Computed values

We ran SCAN0 on AlBN2 (R3m, #160) and found that its calculated bandgap is 5.56 eV.

When In2PBi (I-42d, #122) is calculated with AM05, the calculated bandgap is 0.00 eV.

When In2AlGaS4 (C2, #5) is calculated with PBE0, the calculated bandgap is 2.27 eV.

We ran r2SCAN+SOC on MgSbSe2I (C2/m, #12) and found that its calculated bandgap is 1.42 eV.